DFT results

## tetragonal barium calcium tungsten oxide (Ba2CaWO6) (space group I4/m), temperature: 300, mass of: Ba, mass: 87.6
Boltzmann equation in r²SCAN, with Ba's mass set to 87.6 results
share of the lattice thermal conductivity that is tunnelling between modes at 300 K by the Boltzmann equation in r2SCAN, with one element's mass changed: 22.17 %
share of the heat-carrying phonons' scattering that is by four-phonon collisions at 300 K by the Boltzmann equation in r2SCAN, with one element's mass changed: 29.3 %
free path beyond which half of the heat is carried at 300 K by the Boltzmann equation in r2SCAN, with one element's mass changed: 2.3 nm
lattice thermal conductivity along a at 300 K by the Boltzmann equation in r2SCAN, with one element's mass changed: 1.65 W/(m K)
lattice thermal conductivity along b at 300 K by the Boltzmann equation in r2SCAN, with one element's mass changed: 1.65 W/(m K)
lattice thermal conductivity along c at 300 K by the Boltzmann equation in r2SCAN, with one element's mass changed: 1.70 W/(m K)

## tetragonal CaMg3SiN4 (space group I41/a), temperature: 300, mass of: Ca, mass: 87.6
Boltzmann equation in r²SCAN, with Ca's mass set to 87.6 results
share of the lattice thermal conductivity that is tunnelling between modes at 300 K by the Boltzmann equation in r2SCAN, with one element's mass changed: 25.28 %
share of the heat-carrying phonons' scattering that is by four-phonon collisions at 300 K by the Boltzmann equation in r2SCAN, with one element's mass changed: 7.1 %
free path beyond which half of the heat is carried at 300 K by the Boltzmann equation in r2SCAN, with one element's mass changed: 50.3 nm
lattice thermal conductivity along a at 300 K by the Boltzmann equation in r2SCAN, with one element's mass changed: 3.70 W/(m K)
lattice thermal conductivity along b at 300 K by the Boltzmann equation in r2SCAN, with one element's mass changed: 3.70 W/(m K)
lattice thermal conductivity along c at 300 K by the Boltzmann equation in r2SCAN, with one element's mass changed: 3.60 W/(m K)

## tetragonal AgZn2GaS4 (space group I-42m), temperature: 300, mass of: Ag, mass: 65.4
Boltzmann equation in r²SCAN, with Ag's mass set to 65.4 results
share of the lattice thermal conductivity that is tunnelling between modes at 300 K by the Boltzmann equation in r2SCAN, with one element's mass changed: 2.00 %
share of the heat-carrying phonons' scattering that is by four-phonon collisions at 300 K by the Boltzmann equation in r2SCAN, with one element's mass changed: 24.0 %
free path beyond which half of the heat is carried at 300 K by the Boltzmann equation in r2SCAN, with one element's mass changed: 136.3 nm
lattice thermal conductivity along a at 300 K by the Boltzmann equation in r2SCAN, with one element's mass changed: 7.02 W/(m K)
lattice thermal conductivity along b at 300 K by the Boltzmann equation in r2SCAN, with one element's mass changed: 7.02 W/(m K)
lattice thermal conductivity along c at 300 K by the Boltzmann equation in r2SCAN, with one element's mass changed: 6.26 W/(m K)

## trigonal CaMgZnP2 (space group P3m1), temperature: 300, mass of: Zn, mass: 24.3
Boltzmann equation in r²SCAN+rVV10, with Zn's mass set to 24.3 results
share of the lattice thermal conductivity that is tunnelling between modes at 300 K by the Boltzmann equation in r2SCAN, with one element's mass changed: 2.21 %
share of the heat-carrying phonons' scattering that is by four-phonon collisions at 300 K by the Boltzmann equation in r2SCAN, with one element's mass changed: 6.1 %
free path beyond which half of the heat is carried at 300 K by the Boltzmann equation in r2SCAN, with one element's mass changed: 26.7 nm
lattice thermal conductivity along a at 300 K by the Boltzmann equation in r2SCAN, with one element's mass changed: 8.04 W/(m K)
lattice thermal conductivity along b at 300 K by the Boltzmann equation in r2SCAN, with one element's mass changed: 8.04 W/(m K)
lattice thermal conductivity along c at 300 K by the Boltzmann equation in r2SCAN, with one element's mass changed: 6.71 W/(m K)

## zircon-type thorium orthogermanate, temperature: 300, mass of: Th, mass: 73.0
Boltzmann equation in r²SCAN, with Th's mass set to 73 results
share of the lattice thermal conductivity that is tunnelling between modes at 300 K by the Boltzmann equation in r2SCAN, with one element's mass changed: 3.00 %
share of the heat-carrying phonons' scattering that is by four-phonon collisions at 300 K by the Boltzmann equation in r2SCAN, with one element's mass changed: 5.0 %
free path beyond which half of the heat is carried at 300 K by the Boltzmann equation in r2SCAN, with one element's mass changed: 41.9 nm
lattice thermal conductivity along a at 300 K by the Boltzmann equation in r2SCAN, with one element's mass changed: 13.77 W/(m K)
lattice thermal conductivity along b at 300 K by the Boltzmann equation in r2SCAN, with one element's mass changed: 13.77 W/(m K)
lattice thermal conductivity along c at 300 K by the Boltzmann equation in r2SCAN, with one element's mass changed: 18.75 W/(m K)

## monoclinic MgSiAsP (space group Cc), temperature: 300, mass of: Mg, mass: 9.0
Boltzmann equation in r²SCAN+rVV10, with Mg's mass set to 9 results
share of the lattice thermal conductivity that is tunnelling between modes at 300 K by the Boltzmann equation in r2SCAN, with one element's mass changed: 0.00 %
share of the heat-carrying phonons' scattering that is by four-phonon collisions at 300 K by the Boltzmann equation in r2SCAN, with one element's mass changed: 7.0 %
free path beyond which half of the heat is carried at 300 K by the Boltzmann equation in r2SCAN, with one element's mass changed: 235.4 nm
lattice thermal conductivity along a at 300 K by the Boltzmann equation in r2SCAN, with one element's mass changed: 21.93 W/(m K)
lattice thermal conductivity along b at 300 K by the Boltzmann equation in r2SCAN, with one element's mass changed: 20.60 W/(m K)
lattice thermal conductivity along c at 300 K by the Boltzmann equation in r2SCAN, with one element's mass changed: 22.23 W/(m K)

## hexagonal RbScO2 (space group P63/mmc), temperature: 300, mass of: Sc, mass: 167.3
Boltzmann equation in r²SCAN, with Sc's mass set to 167.3 results
share of the lattice thermal conductivity that is tunnelling between modes at 300 K by the Boltzmann equation in r2SCAN, with one element's mass changed: 2.00 %
share of the heat-carrying phonons' scattering that is by four-phonon collisions at 300 K by the Boltzmann equation in r2SCAN, with one element's mass changed: 12.0 %
free path beyond which half of the heat is carried at 300 K by the Boltzmann equation in r2SCAN, with one element's mass changed: 20.2 nm
lattice thermal conductivity along a at 300 K by the Boltzmann equation in r2SCAN, with one element's mass changed: 11.18 W/(m K)
lattice thermal conductivity along b at 300 K by the Boltzmann equation in r2SCAN, with one element's mass changed: 11.18 W/(m K)
lattice thermal conductivity along c at 300 K by the Boltzmann equation in r2SCAN, with one element's mass changed: 5.97 W/(m K)

## orthorhombic Cu2CdSiTe2Se2 (space group Fmm2), temperature: 300, mass of: Cd, mass: 200.6
Boltzmann equation in r²SCAN+rVV10, with Cd's mass set to 200.6 results
share of the lattice thermal conductivity that is tunnelling between modes at 300 K by the Boltzmann equation in r2SCAN, with one element's mass changed: 3.00 %
share of the heat-carrying phonons' scattering that is by four-phonon collisions at 300 K by the Boltzmann equation in r2SCAN, with one element's mass changed: 15.0 %
free path beyond which half of the heat is carried at 300 K by the Boltzmann equation in r2SCAN, with one element's mass changed: 114.8 nm
lattice thermal conductivity along a at 300 K by the Boltzmann equation in r2SCAN, with one element's mass changed: 2.89 W/(m K)
lattice thermal conductivity along b at 300 K by the Boltzmann equation in r2SCAN, with one element's mass changed: 2.84 W/(m K)
lattice thermal conductivity along c at 300 K by the Boltzmann equation in r2SCAN, with one element's mass changed: 2.24 W/(m K)